DFT results

According to Boltzmann equation in r²SCAN+rVV10, Ge$_{3}$LiSbTe$_{5}$ [R3m] has an off-diagonal share of the lattice thermal conductivity at 300 K from r2SCAN Boltzmann transport of 24.12 %, a r2SCAN Boltzmann-transport lattice thermal conductivity anisotropy (highest/lowest direction) at 300 K of 2.62, a smallest eigenvalue of the κ$_{L}$ tensor at 300 K (r2SCAN-BTE) of 0.48 W/(m·K), an average phonon linewidth-to-frequency ratio at 300 K from the Boltzmann transport equation with r2SCAN of 6.00 % and a r2SCAN BTE lattice thermal conductivity at 300 K, averaged over x, y and z of 1.00 W/(m·K). According to Boltzmann equation in r²SCAN, O$_{8}$SnTi$_{3}$ [P2] has an off-diagonal share of the lattice thermal conductivity at 300 K from r2SCAN Boltzmann transport of 8.00 %, a r2SCAN Boltzmann-transport lattice thermal conductivity anisotropy (highest/lowest direction) at 300 K of 1.69, a κ$_{lat}$ along the lowest-conductivity axis (T = 300 K, r²SCAN) of 5.64 W/(m·K), an average phonon linewidth-to-frequency ratio at 300 K from the Boltzmann transport equation with r2SCAN of 2.20 % and a r2SCAN BTE lattice thermal conductivity at 300 K, averaged over x, y and z of 7.77 W/(m·K). At the Boltzmann equation in r²SCAN+rVV10 level, CaCd$_{2}$S$_{3}$ [Imm2] shows an off-diagonal share of the lattice thermal conductivity at 300 K from r2SCAN Boltzmann transport of 2.67 %, a r2SCAN Boltzmann-transport lattice thermal conductivity anisotropy (highest/lowest direction) at 300 K of 1.91, a smallest eigenvalue of the κ$_{L}$ tensor at 300 K (r2SCAN-BTE) of 3.02 W/(m·K), an average phonon linewidth-to-frequency ratio at 300 K from the Boltzmann transport equation with r2SCAN of 1.47 % and a r2SCAN BTE lattice thermal conductivity at 300 K, averaged over x, y and z of 4.04 W/(m·K). At the Boltzmann equation in r²SCAN level, kesterite Ag$_{2}$GeS$_{4}$Zn [I-4] shows an off-diagonal share of the lattice thermal conductivity at 300 K from r2SCAN Boltzmann transport of 17.04 %, a r2SCAN Boltzmann-transport lattice thermal conductivity anisotropy (highest/lowest direction) at 300 K of 1.21, a smallest eigenvalue of the κ$_{L}$ tensor at 300 K (r2SCAN-BTE) of 0.63 W/(m·K), an average phonon linewidth-to-frequency ratio at 300 K from the Boltzmann transport equation with r2SCAN of 4.19 % and a lattice thermal conductivity (κ$_{xx}$ + κ$_{yy}$ + κ$_{zz}$)/3 at 300 K in r2SCAN of 0.721 W/(m·K). At the Boltzmann equation in r²SCAN level, ordered ZnGeAs$_{0.5}$P$_{1.5}$ [C2] shows an off-diagonal share of the lattice thermal conductivity at 300 K from r2SCAN Boltzmann transport of 0.31 %, a r2SCAN Boltzmann-transport lattice thermal conductivity anisotropy (highest/lowest direction) at 300 K of 1.19, a smallest eigenvalue of the κ$_{L}$ tensor at 300 K (r2SCAN-BTE) of 25.81 W/(m·K), a mean phonon Γ/ω (r2SCAN, 300 K) of 0.7 % and a r2SCAN BTE lattice thermal conductivity at 300 K, averaged over x, y and z of 28.02 W/(m·K). At the Boltzmann equation in r²SCAN+rVV10 level, chalcopyrite magnesium silicon arsenide shows an off-diagonal share of the lattice thermal conductivity at 300 K from r2SCAN Boltzmann transport of 0.65 %, a r2SCAN Boltzmann-transport lattice thermal conductivity anisotropy (highest/lowest direction) at 300 K of 1.01, a smallest eigenvalue of the κ$_{L}$ tensor at 300 K (r2SCAN-BTE) of 19.69 W/(m·K), an average phonon linewidth-to-frequency ratio at 300 K from the Boltzmann transport equation with r2SCAN of 0.54 % and an average κ$_{lat}$ (r2SCAN+vdW, 300 K) of 19.8 W/(m·K). At the Boltzmann equation in r²SCAN level, HfO$_{6}$Si$_{2}$ [C2/c] shows an off-diagonal share of the lattice thermal conductivity at 300 K from r2SCAN Boltzmann transport of 2.81 %, a r2SCAN Boltzmann-transport lattice thermal conductivity anisotropy (highest/lowest direction) at 300 K of 1.60, a smallest eigenvalue of the κ$_{L}$ tensor at 300 K (r2SCAN-BTE) of 8.45 W/(m·K), an average phonon linewidth-to-frequency ratio at 300 K from the Boltzmann transport equation with r2SCAN of 1.11 % and a lattice thermal conductivity (κ$_{xx}$ + κ$_{yy}$ + κ$_{zz}$)/3 at 300 K in r2SCAN of 10.4 W/(m·K). At the Boltzmann equation in r²SCAN level, As$_{4}$Sr$_{3}$ [Fdd2] shows an off-diagonal share of the lattice thermal conductivity at 300 K from r2SCAN Boltzmann transport of 9.11 %, a r2SCAN Boltzmann-transport lattice thermal conductivity anisotropy (highest/lowest direction) at 300 K of 1.11, a smallest eigenvalue of the κ$_{L}$ tensor at 300 K (r2SCAN-BTE) of 1.56 W/(m·K), an average phonon linewidth-to-frequency ratio at 300 K from the Boltzmann transport equation with r2SCAN of 1.78 % and a lattice thermal conductivity (κ$_{xx}$ + κ$_{yy}$ + κ$_{zz}$)/3 at 300 K in r2SCAN of 1.63 W/(m·K).